DFT results

We ran r²SCAN on nitrogen at the oxygen position (4-fold site) in monoclinic scandium(III) oxide (Sc$_{2}$O$_{3}$) (#12) (substituted fraction x = 1/18) and found that its net spin magnetisation per cell is 1 μB and its highest spin moment of any atom is 0.628 μB.

We ran PET-OMat-S (machine-learned potential) on Zn substituting for Ga (site 4 of 8) in Ga8As7Sb (Cm) (1 in 24) and found that its substitution energy E$_{sub}$ is 0.38 eV.

When chalcopyrite copper gallium selenide is calculated with DFT-LDA (remark: doubtful: it includes the strain energy of another functional's geometry), the formation enthalpy is -0.43 eV per atom. Experimentally, it has a formation enthalpy of -0.8203 eV/atom.

We ran GGA-PBEsol on the orthorhombic ordered Zr$_{0.5}$Ti$_{0.5}$Si$_{2}$ (110) surface (#22) (8.6 Å thick layer) and found that its work function Φ is 4.03 eV.